Computed values

tetragonal Pd9Zr2Ge (No. 123), substitutional Sc impurity at the Zr site, on 1 of 4 sublattice sites | HSE12s (remark: doubtful: the average over energy may be far from the value at the Fermi level itself, and can even change the other way) | DOS near EF (about ±0.4 eV): 0.149 states/eV per atom
V4GaC2 (Cmcm), In substituting for Ga, 1 in 6 | r2SCAN+SOC | DOS near EF (about ±0.4 eV): 0.613 states/eV per atom
tetragonal PtVNb6 (No. 139), neutral Nb on the Pt site, 32-atom supercell | HSE | DOS near EF (about ±0.4 eV): 0.784 states/eV per atom
Nb2Se3Te (P-6m2), As substituting for Te, 1 in 6 | rVV10 | DOS near EF (about ±0.4 eV): 0.811 states/eV per atom
trigonal Mo4W2C5Si (No. 156), substitutional vanadium impurity at the W site (6-fold site), 25% V-doped | HSE | DOS near EF (about ±0.4 eV): 0.284 states/eV per atom
tetragonal Zr8C4O (No. 115), neutral Zr self-interstitial, 26-atom supercell | LDA | DOS near EF (about ±0.4 eV): 0.582 states/eV per atom
tetragonal Ag2SrGeSi (No. 107) | r2SCAN+SOC | DOS near EF (about ±0.4 eV): 0.300 states/eV per atom
BaAu11Zn (P-1), neutral N interstitial, 26-atom cell | HSE03 | DOS near EF (about ±0.4 eV): 0.254 states/eV per atom
FeCo2 (P4/mmm) | BEEF-vdW | DOS near EF (about ±0.4 eV): 1.014 states/eV per atom | spin polarisation in the vicinity of the Fermi level: -72.50 % | maximum spin magnetic moment on a single atom: 2.723 μ_B
orthorhombic PtScGe (No. 62), neutral Pt on the Ge site, 24-atom supercell | HSE | DOS near EF (about ±0.4 eV): 0.361 states/eV per atom
hexagonal Sn3La5Cl (No. 193), substitutional C impurity at the Cl site, on 1 of 4 sublattice sites | HSE | DOS near EF (about ±0.4 eV): 0.518 states/eV per atom
trigonal Pt2Ti2SSe7 (No. 156), substitutional Te impurity at the Se site (site 6 of 7), on 1 of 21 sublattice sites | r2SCAN+D3(BJ) | DOS near EF (about ±0.4 eV): 0.302 states/eV per atom
trigonal TaZr2Hf3N6 (No. 156), substitutional P impurity at the N site (site 1 of 6), 16.7% P-doped | HSE12 | DOS near EF (about ±0.4 eV): 0.210 states/eV per atom
monoclinic NiTi4Zr3Si8 (No. 6), neutral Si monovacancy (site 4 of 8), 32-atom supercell | HSE12s | DOS near EF (about ±0.4 eV): 0.448 states/eV per atom
Nb (Im-3m), Pd substituting for Nb, 1 in 32 | r²SCAN | DOS near EF (about ±0.4 eV): 1.284 states/eV per atom
tetragonal Al5NiY (No. 123) | HSE | DOS near EF (about ±0.4 eV): 0.265 states/eV per atom | GH: 72.27 GPa | VRH Young's modulus: 173.4 GPa | C11: 216.4 GPa | C12: 30.38 GPa | C13: 37.32 GPa
orthorhombic CuPd2V (No. 69) | BEEF-vdW | DOS near EF (about ±0.4 eV): 0.793 states/eV per atom | maximum spin magnetic moment on a single atom: 1.437 μ_B
filled beta-Mn-type Pd2Mo3N, substitutional S impurity at the N site, on 1 of 4 sublattice sites | GGA-PBEsol | DOS near EF (about ±0.4 eV): 0.571 states/eV per atom
tetragonal Zn4PtMg5 (No. 123) | rev-vdW-DF2 | DOS near EF (about ±0.4 eV): 0.292 states/eV per atom
fluorite-type Al2Pt | HSE | DOS near EF (about ±0.4 eV): 0.338 states/eV per atom
MgNiSi3 (I4mm), neutral Si vacancy (5-fold site), 25-atom cell | GGA-PBEsol | DOS near EF (about ±0.4 eV): 0.387 states/eV per atom
PtNi2 (I41/amd) | PBEsol+SOC | DOS near EF (about ±0.4 eV): 1.550 states/eV per atom | maximum spin magnetic moment on a single atom: 0.638 μ_B | maximum absolute site-resolved orbital moment m_orb: 0.086 μ_B
hexagonal Fe5Si3 (No. 193), substitutional Au impurity at the Si site, on 1 of 12 sublattice sites | LDA | DOS near EF (about ±0.4 eV): 0.898 states/eV per atom | spin polarisation in the vicinity of the Fermi level: -48.63 % | total magnetization of the cell: 34.8 μ_B | maximum spin magnetic moment on a single atom: 2.468 μ_B
tetragonal Al4Au3Sr2Sb (No. 115), neutral Au monovacancy (4-fold site), 30-atom supercell | r²SCAN | DOS near EF (about ±0.4 eV): 0.360 states/eV per atom
tetragonal PtZr2Ge2 (No. 127), neutral Zr monovacancy, 30-atom supercell | GGA-PBEsol (remark: doubtful: the average over energy may be far from the value at the Fermi level itself, and can even change the other way) | DOS near EF (about ±0.4 eV): 0.474 states/eV per atom
cubic AlV3 (No. 223), substitutional Nb impurity at the Al site, 25% Nb-doped | HSE | DOS near EF (about ±0.4 eV): 0.854 states/eV per atom
hexagonal Al2PAs (No. 187), substitutional S impurity at the As site, on 1 of 9 sublattice sites | GGA-PBEsol (remark: doubtful) | DOS near EF (about ±0.4 eV): 0.145 states/eV per atom
hexagonal CoZr3Hf3Sb2 (No. 189), substitutional Sc impurity at the Hf site, 11.1% Sc-doped | WC | DOS near EF (about ±0.4 eV): 0.881 states/eV per atom
tetragonal GaInLa2 (No. 123) | r²SCAN | DOS near EF (about ±0.4 eV): 0.590 states/eV per atom
hexagonal Nb3S4 (No. 176), substitutional Zn impurity at the Nb site, on 1 of 12 sublattice sites | GGA-PBEsol | DOS near EF (about ±0.4 eV): 0.389 states/eV per atom
orthorhombic Al4Cu3PtLa2 (No. 21), substitutional Sn impurity at the Al site (site 2 of 3), on 1 of 12 sublattice sites | GGA-PBEsol | DOS near EF (about ±0.4 eV): 0.617 states/eV per atom
monoclinic Zn8Cu3Ca3 (No. 12), neutral Zn monovacancy (5-fold site), 28-atom supercell | HSE | DOS near EF (about ±0.4 eV): 0.360 states/eV per atom